Q: What does r2SCAN with semicore states give for an O atom (bonded to 3 Ga at 1.83 to 1.99 Å) (the higher in coupling of 2 such) in Ga₂O₃ with an amorphous structure (defect-free, quenched sample 4) (remark: such values missed their lab check; a learned potential made the glass)?
A: The quadrupole coupling C_Q of ¹⁷O is 6.64 MHz.

Q: What does LAK on r2SCAN geometries give for an O atom (bonded to 1 In, 1 Ga and 2 Zn; 2.84 Å from the defect) at an O vacancy holding one H (charge +1; as H on metal; the missing O was bonded to 1 In and 3 Zn; nearest metals Zn at 1.9 Å, Zn at 2.0 Å, In at 2.0 Å, Zn at 2.8 Å and Zn at 3.3 Å) in InGaZnO₄ with an amorphous structure (remark: such values missed their lab check; a learned potential made the glass; includes a lasting rearrangement of the glass)?
A: The quadrupole coupling C_Q of ¹⁷O is 2.21 MHz.

Task: estimate the LAK on r2SCAN geometries result for an O atom (bonded to 2 In, 1 Ga and 1 Zn; to 1 In, 1 Ga and 1 Zn without the defect; 2.64 Å from the defect) at interstitial H (charge -1; as H on metal; nearest metals Zn at 1.7 Å, In at 1.9 Å, Ga at 2.4 Å, Zn at 3.2 Å and In at 3.3 Å) in amorphous In-Ga-Zn oxide (In:Ga:Zn = 3:1:2) (remark: such values missed their lab check; a learned potential made the glass; usually not the lowest form at this charge).
Answer: quadrupole coupling C_Q of ¹⁷O 2.25 MHz

Task: estimate the DFT-r2SCAN result for an O atom (bonded to 3 Ga; 2.92 Å from the defect) at interstitial H (charge -1; as H on metal; nearest metals Ga at 1.7 Å, In at 2.0 Å, Ga at 3.1 Å, Ga at 3.2 Å and Ga at 3.2 Å) in In-Ga-O in the amorphous phase (In:Ga at. ratio 1:5) (remark: such values missed their lab check; a learned potential made the glass; usually not the lowest form at this charge; includes a lasting rearrangement of the glass).
Answer: quadrupole coupling C_Q of ¹⁷O 4.66 MHz and field-gradient asymmetry η 0.73

Q: What does LAK on r2SCAN geometries give for an O atom (bonded to 1 In and 2 Ga; 3.03 Å from the defect) at an O vacancy holding one H (charge -1; as H on metal; the missing O was bonded to 1 In, 2 Ga and 1 Zn; nearest metals Zn at 1.8 Å, In at 2.2 Å, Ga at 2.4 Å, Ga at 3.1 Å and Zn at 3.4 Å) in amorphous 1:2:1 indium-gallium-zinc oxide (remark: such values missed their lab check; a learned potential made the glass; it may ionize in a larger cell; metals trap two of the electrons, and in HSE06 such forms are almost never as stable as charge +1)?
A: The quadrupole coupling C_Q of ¹⁷O is 5.41 MHz.

Task: estimate the r2SCAN with semicore states result for an O atom (bonded to 3 In and 1 Zn at 1.92 to 2.24 Å) in amorphous In-Ga-Zn oxide (In:Ga:Zn = 4:2:3) (defect-free, quenched sample 3) (remark: such values missed their lab check; a learned potential made the glass).
Answer: quadrupole coupling C_Q of ¹⁷O 2.72 MHz

Task: estimate the HSE06 on r2SCAN geometries result for an O atom (bonded to 3 In at 2.03 to 2.22 Å) in In₂O₃ with an amorphous structure (defect-free, quenched sample 1) (remark: such values missed their lab check; a learned potential made the glass).
Answer: quadrupole coupling C_Q of ¹⁷O 2.57 MHz

Q: What does LAK on r2SCAN geometries give for an O atom (bonded to 1 In and 2 Ga; 3.55 Å from the defect) at an O vacancy (charge +2; the missing O was bonded to 2 In and 1 Zn; nearest metals In at 2.2 Å, In at 2.5 Å, Zn at 2.7 Å, Ga at 3.4 Å and Ga at 3.5 Å) in amorphous 1:3:2 indium-gallium-zinc oxide (remark: such values missed their lab check; a learned potential made the glass; includes a lasting rearrangement of the glass)?
A: The quadrupole coupling C_Q of ¹⁷O is -2.62 MHz.

Task: estimate the HSE06 on r2SCAN geometries result for an O atom (bonded to 2 In and 2 Zn; 2.90 Å from the defect) at an O vacancy holding two H (charge +2; as one H on metal and a hydroxyl; the missing O was bonded to 3 In and 1 Zn; nearest metals Zn at 1.9 Å, In at 2.2 Å, In at 2.2 Å, In at 2.7 Å and Zn at 3.3 Å) in amorphous In-Zn oxide (In:Zn = 1:1) (remark: such values missed their lab check; a learned potential made the glass; the structure isn't a minimum in HSE06; the sign means little, as η is near 1).
Answer: quadrupole coupling C_Q of ¹⁷O 1.22 MHz

Q: What does LAK on r2SCAN geometries give for an O atom (bonded to 1 In and 2 Ga; 3.20 Å from the defect) at interstitial H (charge +1; as a hydroxyl; nearest metals Ga at 2.3 Å, Ga at 2.5 Å, Ga at 2.6 Å, In at 2.7 Å and In at 3.5 Å) in amorphous 2:2:1 indium-gallium-zinc oxide (remark: such values missed their lab check; a learned potential made the glass; includes a lasting rearrangement of the glass)?
A: The quadrupole coupling C_Q of ¹⁷O is 5.15 MHz.

Task: estimate the DFT-r2SCAN result for an O atom (bonded to 2 In and 2 Zn; to 2 In and 1 Zn without the defect; 3.65 Å from the defect) at an O vacancy holding one H (charge -1; as H on metal; the missing O was bonded to 4 In; nearest metals Ga at 1.7 Å, In at 1.7 Å, In at 1.8 Å, In at 3.2 Å and Zn at 3.6 Å) in amorphous 4:1:1 indium-gallium-zinc oxide (remark: such values missed their lab check; a learned potential made the glass; it may ionize in a larger cell; metals trap two of the electrons, and in HSE06 such forms are almost never as stable as charge +1).
Answer: quadrupole coupling C_Q of ¹⁷O 4.24 MHz and field-gradient asymmetry η 0.41

Q: What does r2SCAN with semicore states give for an O atom (bonded to 3 In and 1 Zn at 2.07 to 2.25 Å) in amorphous 3:2:1 indium-gallium-zinc oxide (defect-free, quenched sample 2) (remark: such values missed their lab check; a learned potential made the glass)?
A: The quadrupole coupling C_Q of ¹⁷O is -2.48 MHz.

Q: What does HSE06 on r2SCAN geometries give for an O atom (bonded to 1 In, 1 Ga and 2 Zn; 2.19 Å from the defect) at interstitial H (charge +1; as a hydroxyl; nearest metals In at 2.5 Å, In at 2.6 Å, Zn at 2.7 Å, In at 2.8 Å and Zn at 2.8 Å) in amorphous 1:1:2 indium-gallium-zinc oxide (remark: such values missed their lab check; a learned potential made the glass)?
A: The quadrupole coupling C_Q of ¹⁷O is 2.37 MHz.

Q: What does DFT-r2SCAN give for an O atom (bonded to 1 In and 3 Zn; 3.54 Å from the defect) at an O vacancy (charge +2; the missing O was bonded to 1 Ga and 3 Zn; nearest metals Zn at 2.1 Å, Ga at 2.3 Å, Zn at 2.5 Å, Zn at 2.6 Å and Zn at 3.1 Å) in amorphous 1:3:6 indium-gallium-zinc oxide (remark: such values missed their lab check; a learned potential made the glass; includes a lasting rearrangement of the glass; the sign means little, as η is near 1)?
A: The quadrupole coupling C_Q of ¹⁷O is -3.00 MHz and the field-gradient asymmetry η is 1.

Task: estimate the DFT-r2SCAN result for an O atom (bonded to 2 In and 2 Zn; 3.47 Å from the defect) at an O vacancy holding one H (charge +1; as H on metal; the missing O was bonded to 2 In and 1 Zn; nearest metals In at 1.9 Å, In at 2.2 Å, Zn at 3.0 Å, Ga at 3.2 Å and In at 3.7 Å) in amorphous 3:1:1 indium-gallium-zinc oxide (remark: such values missed their lab check; a learned potential made the glass; includes a lasting rearrangement of the glass).
Answer: quadrupole coupling C_Q of ¹⁷O 2.44 MHz and field-gradient asymmetry η 0.45

Q: What does LAK on r2SCAN geometries give for an O atom (bonded to 4 In; 3.24 Å from the defect) at an O vacancy holding one H (charge -1; as H on metal; the missing O was bonded to 4 In; nearest metals In at 2.2 Å, In at 2.2 Å, In at 2.2 Å, In at 2.3 Å and In at 3.6 Å) in amorphous 10:1:1 indium-gallium-zinc oxide (remark: such values missed their lab check; a learned potential made the glass; it may ionize in a larger cell; metals trap two of the electrons, and in HSE06 such forms are almost never as stable as charge +1)?
A: The quadrupole coupling C_Q of ¹⁷O is -0.75 MHz.

Task: estimate the HSE06 on r2SCAN geometries result for an O atom (neighbours Ga at 1.85 Å (which has 4 O), Zn at 1.96 Å (3 O), Zn at 1.99 Å (3 O), Zn at 1.99 Å (4 O); 2.73 Å from the defect) at an O vacancy holding one H (charge +1; as H on metal; the missing O was bonded to 1 Ga and 3 Zn; nearest metals Ga at 1.7 Å, Zn at 1.9 Å, Zn at 2.5 Å, Zn at 2.6 Å and Zn at 3.2 Å) in amorphous 1:1:4 indium-gallium-zinc oxide (remark: such values missed their lab check; a learned potential made the glass; includes a lasting rearrangement of the glass).
Answer: quadrupole coupling C_Q of ¹⁷O -2.20 MHz and field-gradient asymmetry η 0.37

Task: estimate the DFT-r2SCAN result for an O atom (bonded to 1 In and 2 Ga at 1.84 to 2.14 Å) in amorphous 2:3:1 indium-gallium-zinc oxide (defect-free, quenched sample 1) (remark: such values missed their lab check; a learned potential made the glass).
Answer: quadrupole coupling C_Q of ¹⁷O 5.94 MHz and field-gradient asymmetry η 0.30

Task: estimate the HSE06 on r2SCAN geometries result for an O atom (bonded to 4 Zn; 3.37 Å from the defect) at an O vacancy holding one H (charge +1; as H on metal; the missing O was bonded to 4 Zn; nearest metals Zn at 1.8 Å, Zn at 1.9 Å, Zn at 1.9 Å, Zn at 2.7 Å and Ga at 3.8 Å) in amorphous Ga-Zn oxide (Ga:Zn = 1:5) (remark: such values missed their lab check; a learned potential made the glass).
Answer: quadrupole coupling C_Q of ¹⁷O -2.97 MHz

Q: What does r2SCAN with semicore states give for an O atom (bonded to 4 Zn at 1.93 to 2.00 Å) (the lower in coupling of 2 such) in In-Zn-O in the amorphous phase (In:Zn at. ratio 1:5) (defect-free, quenched sample 1) (remark: such values missed their lab check; a learned potential made the glass)?
A: The quadrupole coupling C_Q of ¹⁷O is -2.28 MHz.

Task: estimate the DFT-r2SCAN result for an O atom (bonded to 2 In and 1 Ga; 3.77 Å from the defect) at an O vacancy (charge +2; the missing O was bonded to 2 In and 1 Ga; nearest metals In at 2.2 Å, Ga at 2.9 Å, Zn at 3.2 Å, In at 3.4 Å and Ga at 3.8 Å) in amorphous 2:1:1 indium-gallium-zinc oxide (remark: such values missed their lab check; a learned potential made the glass).
Answer: quadrupole coupling C_Q of ¹⁷O 5.51 MHz and field-gradient asymmetry η 0.77

Task: estimate the HSE06 on r2SCAN geometries result for an O atom (neighbours In at 2.02 Å (which has 4 O), In at 2.06 Å (6 O), In at 2.22 Å (6 O); 3.05 Å from the defect) at an O vacancy holding one H (charge +1; as H on metal; the missing O was bonded to 3 In and 1 Ga; nearest metals Ga at 1.8 Å, In at 2.3 Å, In at 2.4 Å, In at 2.8 Å and In at 3.7 Å) in In-Ga-O in the amorphous phase (In:Ga at. ratio 3:1) (remark: such values missed their lab check; a learned potential made the glass).
Answer: quadrupole coupling C_Q of ¹⁷O 5.84 MHz and field-gradient asymmetry η 0.22

Q: What does LAK on r2SCAN geometries give for an O atom (bonded to 2 In, 1 Ga and 1 Zn; 3.88 Å from the defect) at interstitial H (charge +1; as a hydroxyl; nearest metals In at 2.6 Å, Zn at 2.6 Å, In at 2.6 Å, In at 2.6 Å and In at 2.7 Å) in amorphous 5:1:3 indium-gallium-zinc oxide (remark: such values missed their lab check; a learned potential made the glass)?
A: The quadrupole coupling C_Q of ¹⁷O is 1.71 MHz.

Task: estimate the HSE06 on r2SCAN geometries result for an O atom (bonded to 1 Ga and 3 Zn; 2.94 Å from the defect) at interstitial H (charge -1; as H on metal; nearest metals Zn at 1.7 Å, Zn at 1.8 Å, Zn at 2.7 Å, Zn at 3.1 Å and Zn at 3.2 Å) in amorphous In-Ga-Zn oxide (In:Ga:Zn = 5:1:6) (remark: such values missed their lab check; a learned potential made the glass; usually not the lowest form at this charge).
Answer: quadrupole coupling C_Q of ¹⁷O -3.68 MHz